Formula & Space group & Method & Mixing energy relative to TiO2 and SnO2 in the Pbcn structure [meV atom⁻¹] \\
\hline
Ti3SnO8 & P2 & HSE06 & 13.11 \\